PBEsol at r2SCAN's lattice run on beta-Si3N4 (P63/m, hexagonal), C_N–P_Si pair, charge state +1, Cs symmetry finished: mean distance from P to 3 N neighbours (for the defect's P) = 1.668 Å, bond length C-P (at the defect) = 1.734 Å